{"formula": "gaseous CMe4", "case": "name: neopentane", "xc": "G0W0@ωB97X-D3(BJ)//ωB97X-D3(BJ)", "remark": "not checked against measurements", "binding energy of occupied level 6 counted down from the HOMO, degenerate levels counted once [eV]": 22.3, "binding energy of occupied level 7 counted down from the HOMO, degenerate levels counted once [eV]": 25.9}